Computed values

* AgLuAu₂Cl₆ (space group P1̄): HSE06 calculated energy gap 3.40 eV
* SrCa₂Mn₂O₇ (space group I4/mmm): r2SCAN bulk modulus B0 169 GPa
* AlSeI (space group Pmn2₁): r2SCAN mass density 3.87 g cm⁻³, cohesive energy per atom 3.37 eV atom⁻¹; vs expt.: AlSeI (monoclinic, P21/m): density 3.3 g/cm³
* lithium silicofluoride (space group P3̄1m): r2SCAN mean atomic volume 9.0 Å3/atom